Simulation summary

ScTaO₄ (I4₁md, no. 109) / PBEsol / conduction-band effective mass: 0.89 m₀
Cs₂ZnCdCl₃Br₃ (P3m1, no. 156) / PBE / conduction-band effective mass: 0.39 m₀
KNaTaNbO₆ (F4̄3m, no. 216) / PBE (remark: doubtful) / conduction-band effective mass: 0.41 m₀
ScAlO₃ (R3c, no. 161) / PBE (remark: doubtful) / conduction-band effective mass: 2.86 m₀
Sr₄H₇F (P4̄3m, no. 215) / r²SCAN / conduction-band effective mass: 0.58 m₀
ScAgP₂S₆ (P3̄1c, no. 163) / r²SCAN / conduction-band effective mass: 2.09 m₀
ordered Sn₀.₇₅Si₀.₂₅S₂ (C2, no. 5) / PBEsol / conduction-band effective mass: 0.35 m₀
Sb₂SSeI₂ (Pmc2₁, no. 26) / LDA / conduction-band effective mass: 0.30 m₀
SnGeSi₂O₈ (Immm, no. 71) / WC / conduction-band effective mass: 0.31 m₀
o-SiP₂ (Pbam, no. 55), two-dimensional crystal, number of layers: 2 / LDA / conduction-band effective mass: 0.25 m₀
Cd₂Zn₃S₃Se₂ (R3m, no. 160) / PBEsol / conduction-band effective mass: 0.11 m₀
ordered SnS₀.₅Se₁.₅ (Cm, no. 8), two-dimensional crystal, number of layers: 2 / PBEsol+D3 (remark: doubtful) / conduction-band effective mass: 0.31 m₀
ordered Cs₀.₅K₀.₅Cl (Cmcm, no. 63) / PBEsol / conduction-band effective mass: 0.43 m₀
MgIn₂Se₄ (R3̄m, no. 166), two-dimensional crystal, 1-layer / r²SCAN / conduction-band effective mass: 0.19 m₀
Sc3AlN4 (R-3m) / PBE (remark: doubtful: the gap is so narrow that the bands may be inverted) / conduction-band effective mass: 0.28 m₀
SnSiGeO₆ (P1, no. 1) / vdW-DF / conduction-band effective mass: 0.49 m₀